Simulation summary

tin(II) oxide (Pmn2_1)
functional: r2SCAN+rVV10
B_0: 21 GPa
lab value: SnO (P4/nmm): bulk modulus = 35 GPa

LiTi6C5O2 (R3m)
functional: phonons alone in r2SCAN, at 300 K
electron mean free path λ at 300 K (r2SCAN, with any SOC correction): 10.6 nm
phonon-limited electrical resistivity at 300 K: 36.18 uOhm cm

YSc2ON2 (P3m1)
functional: r²SCAN
B_0: 184 GPa

LaInO3 (R-3), (01-12) surface
functional: r²SCAN
ionization energy: 4.70 eV

Mg3H4O (P-3m1)
functional: r2SCAN+rVV10
net spin moment: 0.00 μ_B/atom

K3TeSeSCl(012) surface (Pm)
functional: r2SCAN+rVV10
surface energy σ: 0.30 J/m^2

AgPbZrNbO6 (R3)
functional: HSE
computed smallest valence-to-conduction band separation at the same k-point: 4.23 eV

eakerite (Ca2Al2SnSi6O18(OH)2·2H2O)
functional: r²SCAN
V/N: 11.5 Å^3/atom

stannite CuZn2GaSe4 (I-42m), carriers: electrons
functional: PBEsol, with the gap widened to HSE06's
high-frequency dielectric constant with the band gap corrected to the HSE06 value: 7.1
static dielectric constant with the band gap corrected to the HSE06 value: 9.9

TlAgS(201) surface (Pnma)
functional: r²SCAN
surface energy σ: 0.29 J/m^2

ordered Zr0.5Ti0.5C (R-3m)
functional: r²SCAN
density ρ: 5.83 g cm⁻³
energy relative to competing phases: 64 meV atom⁻¹
crystal binding energy relative to isolated atoms: 7.33 eV atom⁻¹
density of states at the Fermi energy: 0.13 per eV per atom

YTiSi (P4/nmm)
functional: r2SCAN+rVV10
spin polarization P of the electric current (P < 0 for minority spin): -11 %
√⟨v_F²⟩: 4.04 10⁵ m/s
ω_p,min over all directions: 1.83 eV
ρλ: 25.3 10⁻¹⁶ Ω m²
best-axis resistivity scaling figure of merit ρ_0 × λ: 19.8 10⁻¹⁶ Ω m²
resistivity × electron MFP, worst axis: 56.1 10⁻¹⁶ Ω m²

NaCuSb2 (Pna2_1), temperature: 900, bands: hse06, carriers: electrons, doping: 19
functional: r2SCAN's bands fitted to HSE06's (with spin-orbit coupling)
HSE06 band gap of the underlying bands, including spin–orbit coupling: 0.65 eV

Si2OS3 (C2), window: 120 400
functional: r2SCAN+D4
remark: with a line 74% as strong at 357 cm⁻¹
position of the strongest Raman peak between 120 and 400 cm⁻¹: 317 cm⁻¹

Ca4CoHf6Ti5O27F (P1)
functional: r2SCAN+rVV10
net spin moment: 0.00 μ_B/atom

Ba4CaSb3O12(210) surface (Im-3m)
functional: r²SCAN
E_vac − E_F: 2.87 eV

PtGeTe (P2_13)
functional: r2SCAN+rVV10
net spin moment: 0.00 μ_B/atom

Bi3Ti3O11 (Pn-3), gap: HSE06, wavelength: 248, period: 100, width: 30, height: 150
functional: PBEsol, with independent particles
n_film(248 nm): 2.66
Im(ñ) of the film at 248 nm: 1.55

Lu8Zr5O22 (Amm2)
functional: r2SCAN0
ion-clamped dielectric constant: 3.22
lowest zone-center optical phonon frequency: 28 cm⁻¹
ω_max(Γ) with LO–TO splitting: 892 cm⁻¹

RbTeO3(213) surface (I4mm)
functional: r²SCAN
surface energy σ: 0.29 J/m^2

Cd5OS4 (I-4m2)
functional: HSE
minimum vertical separation between the two lowest conduction bands near the CBM (HSE06, up to 5 eV): 1.95 eV
HSE06 limited electron DOS mass: 0.17 m_0

Sn4Sb (I4_1/a)
functional: r²SCAN
E_form: 0.11 eV atom⁻¹

GeSiB2As4O13 (P1)
functional: r2SCAN0
E_form: -1.87 eV atom⁻¹

YScMg2 (R-3m)
functional: r²SCAN
G-modulus: 22 GPa
modulus of elasticity: 56 GPa

MgTaN2(10-10) surface (P6_3/mmc)
functional: r²SCAN
surface energy σ: 1.73 J/m^2

Sc4SbSeBr4 (P2/c)
functional: r²SCAN
net spin moment: 0.00 μ_B/atom

Sc2Os3Al (P6_3/mmc)
functional: anisotropic Eliashberg theory in r2SCAN
superconducting transition temperature from anisotropic Eliashberg theory with the r2SCAN functional: 8.1 K

InSn2SbO8 (C2/c)
functional: r²SCAN
pressure coefficient of the mean refractive index: -5.05 10⁻³ per GPa
largest stress-optical coefficient: 5.65 per TPa
maximum M_2 (longitudinal acoustic mode): 4.70 10⁻¹⁵ s³/kg
highest value of the Brillouin figure n⁷p²/(ρv): 152.8 10⁻⁹ m² s/kg

AlN (F-43m)
functional: r²SCAN
hydrostatic charge constant (d_h): 0.0 pC/N
maximum shear piezoelectric coefficient: 2.6 pC/N
largest squared coupling factor of the thickness-shear mode: 1.8 %

Hf2Zr2Os2PdPtSb4(102) surface (Pmm2)
functional: r²SCAN
remark: may be polar
surface energy σ: 1.68 J/m^2

PdAu2Te6 (P-31m)
functional: r2SCAN+rVV10
net spin moment: 0.00 μ_B/atom

dialuminium titanium pentaoxide (C2/c)
functional: TASK
computed E_g,dir^TASK − E_g,fund^TASK: 0.21 eV